Formula  Symmetry  System  Functional  Remark  Result
W₆RuC₇  P6̄m2  -  r²SCAN  -  relative mass increase Δm/m_0 for the first Ni uptake step 109.4 %
fcc Al(110)/tetragonal Cr₅B₃(101) interface  -  -  r2SCAN+rVV10  -  work of interfacial separation 3.83 J m-2; shortest interatomic distance across the interface 2.16 angstrom; work function difference (Al minus Cr₅B₃) -0.712 eV
cubic SrF₂(110)/perovskite CaSnO₃(001) interface  -  -  r2SCAN+rVV10 with HSE06 band edges  -  valence band offset of SrF₂ with respect to CaSnO₃ -1.88 eV; conduction band offset of SrF₂ with respect to CaSnO₃ 2.99 eV
cubic ZrN(100)/pyrochlore Gd₂Ti₂O₇(100) interface  -  -  r2SCAN+rVV10  this method failed a lab check: work of separation  work of interfacial separation 1.43 J m-2
cubic KCl(100)/rock-salt LiH(100) interface, coincidence cell 2  -  -  r2SCAN+rVV10  -  work of interfacial separation 0.229 J m-2; shortest interatomic distance across the interface 2.82 angstrom; interface dipole Δ -0.712 eV
Nb₂Ru₂Ir  P4/m  -  r²SCAN  -  magnetic moment 0.00 μB/atom
fcc Ag(100)/cubic KZnF₃(100) interface  -  -  r2SCAN+rVV10  this method failed a lab check: work of separation  work of interfacial separation 0.787 J m-2
interface of NaSbO₃ with PbTiO₃, coherently strained to (001)-oriented NaSbO₃  -  -  a dielectric-dependent hybrid + spin-orbit coupling  this method failed a lab check: barrier for electrons  conduction band offset of PbTiO₃ with respect to NaSbO₃ 0.749 eV
cubic BaSe(100)/P-AuBr(001) interface  -  -  r2SCAN+rVV10  -  work of interfacial separation 0.260 J m-2; shortest interatomic distance across the interface 3.35 angstrom; interface dipole Δ -0.306 eV
rhombohedral GeSb₂Te₄(0001)/orthorhombic PdP₂O₆(210) interface  -  -  r2SCAN+rVV10  -  work of interfacial separation 0.718 J m-2; shortest interatomic distance across the interface 2.66 angstrom; interface dipole Δ -2.39 eV
Pm-3m LaPd3(110) on F-43m BAs(110)  -  -  r2SCAN+rVV10  -  shortest interatomic distance across the interface 2.15 angstrom; interface dipole Δ -0.849 eV
Hf₆IrSb₂  P6̄2m  -  r²SCAN  -  magnetic moment 0.00 μB/atom
interface of CdSeTe (68.75% Te) with In₀.₇₅Al₀.₂₅As₀.₃₇₅Sb₀.₆₂₅, coherently strained to (110)-oriented CdSe₀.₆₈₇₅Te₀.₃₁₂₅  -  -  HSE06 + spin-orbit coupling  -  valence band offset of CdSe₀.₃₁₂₅Te₀.₆₈₇₅ with respect to In₀.₇₅Al₀.₂₅As₀.₃₇₅Sb₀.₆₂₅ -0.538 eV; calculated bandgap of CdSe₀.₃₁₂₅Te₀.₆₈₇₅ 1.10 eV; calculated bandgap of In₀.₇₅Al₀.₂₅As₀.₃₇₅Sb₀.₆₂₅ 0.462 eV
Zr₃Ta₂SiB₈ (0001) surface  P6̄m2  -  r²SCAN  -  surface energy γ 2.31 J m-2
Ce(001) on ThO2(110) (fluorite structure)  -  -  r2SCAN+rVV10  -  interfacial separation 2.68 angstrom
Fd-3m ZrMo2(100) on P42/mnm MgSb2O6(001), fit 2  -  -  r2SCAN+rVV10  -  shortest interatomic distance across the interface 1.95 angstrom; interface dipole Δ -1.43 eV
P21/c HfO2(11-1) on P21/m ZrSe3(101)  -  -  r2SCAN+rVV10 with HSE06 band edges  -  valence band offset of HfO₂ with respect to ZrSe₃ -2.73 eV; conduction band offset of HfO₂ with respect to ZrSe₃ 1.99 eV
cubic NaBr(110)/cubic La₂O₃(110) interface  -  -  r2SCAN+rVV10  -  work of interfacial separation 0.725 J m-2; shortest interatomic distance across the interface 2.26 angstrom; interface dipole Δ 1.03 eV
Ca₄Au₃Pb  P4/mmm  partner: GaN(10-10)  r2SCAN+rVV10  -  r2SCAN+rVV10 work of adhesion to GaN(101̄0) 2.21 J m-2
AuCa gate electrode on a-Al₂O₃  -  -  r²SCAN  a learned potential made the glass  metal work function after separation from the dielectric 2.72 eV; unrelaxed work of separation 2.04 J m-2
bcc W(100)/Chevrel-phase Mo₃Te₄(101̄1) interface  -  -  r2SCAN+rVV10  -  work of interfacial separation 2.89 J m-2; shortest interatomic distance across the interface 2.70 angstrom; work function difference (W minus Mo₃Te₄) -0.774 eV
fcc Pt(100)/pyrite-type RuSe₂(100) interface  -  -  r2SCAN+rVV10  this method failed a lab check: work of separation  work of interfacial separation 2.44 J m-2
Fm-3m Co2FeAl(110) on Pnma SrZrO3(001), fit 2  -  -  r2SCAN+rVV10  this method failed a lab check: work of separation  work of interfacial separation 1.39 J m-2
cubic HfC(100)/orthorhombic AlGaN₂(100) [wurtzite (11-20)] interface, coincidence cell 2  -  -  r2SCAN+rVV10  this method failed a lab check: work of separation  work of interfacial separation 1.37 J m-2
orthorhombic BaCu₂Se₂(101)/rhombohedral Sb₂Te₂Se(0001) interface  -  -  r2SCAN+rVV10 with HSE06 band edges  -  valence band offset of BaCu₂Se₂ with respect to Sb₂Te₂Se -0.0258 eV; conduction band offset of BaCu₂Se₂ with respect to Sb₂Te₂Se 1.46 eV
hexagonal V₂AlC(0001)/hexagonal Cr₂AlC(0001) interface  -  -  r2SCAN+rVV10  -  work of interfacial separation 6.91 J m-2; shortest interatomic distance across the interface 2.66 angstrom; work function difference (V₂AlC minus Cr₂AlC) 0.267 eV
Re₂₀Zn₃Al₇  Cmmm  -  r²SCAN  -  crystal density 16.00 g/cm3; atomisation energy per atom 6.09 eV atom⁻¹; DOS at the Fermi level 0.45 per eV per atom
rock-salt LiF(100)/tetragonal ZrO₂(001) interface, coincidence cell 2  -  -  r2SCAN+rVV10  -  work of interfacial separation 0.550 J m-2; shortest interatomic distance across the interface 1.93 angstrom; interface dipole Δ -1.10 eV
Im-3m Cs(111) on R-3m B(10-11)  -  -  r2SCAN+rVV10 with HSE06 band edges  this method failed a lab check: a barrier's change between two metals on one substrate  n-type Schottky barrier 1.72 eV; p-type Schottky barrier 0.334 eV
film of Zr₅Si₃ on InAs(110)  -  -  r²SCAN  -  specific interfacial energy 0.121 J m-2
Pm-3m SrTiO3(100) on Pbca ZnSb(100)  -  -  r2SCAN+rVV10 with HSE06 band edges  -  valence band offset of SrTiO₃ with respect to ZnSb -1.89 eV; conduction band offset of SrTiO₃ with respect to ZnSb 0.783 eV
film of Lu₃Si₅ on SiGe(110)  -  -  r2SCAN with HSE06 band edges  -  n-type Schottky barrier 0.803 eV; p-type Schottky barrier 0.231 eV